Calculations on the O–Mg complex (O_N–Mg_Si) in β-Si3N4 (charge +1, spin 1, on the N site with 3 Si at a mean 1.74 Å, about C1 symmetry, nucleus: N with 3 Si at 1.74 to 1.77 Å, 2.84 Å from the atom with the most spin) with r2SCAN on HSE06 geometries yield a ¹⁴N nuclear quadrupole coupling constant of -1.23 MHz and a ∫(ρ↑ − ρ↓) dV over the atom's Voronoi cell of 0.112 electrons.

With r2SCAN on HSE06 geometries, we obtain for O on N's site next to a vacancy of Ga in wurtzite GaN (space group P63mc) (charge -1, spin 1/2, about C1 symmetry, nucleus: N with 4 Ga at 1.94 to 1.96 Å, 2.97 Å from the atom with the most spin) a ¹⁴N nuclear quadrupole coupling constant of -0.08 MHz and a ∫(ρ↑ − ρ↓) dV over the atom's Voronoi cell of 0.036 electrons.